Calculated properties

low-density a-InGaZnO₄ (ρ = 5.24 g/cm³), In atom (bonded to 5 O; 3.28 Å from the defect) at an O vacancy (charge 0; the missing O was bonded to 1 In, 1 Ga and 1 Zn; nearest metals Ga at 1.5 Å, Zn at 1.7 Å, In at 2.3 Å, Zn at 3.0 Å and Zn at 3.2 Å) / LAK on r2SCAN geometries (remark: such values missed their lab check, which had only other elements; a learned potential made the glass; the structure isn't a minimum in HSE06) / C_Q(¹¹⁵In) -146 MHz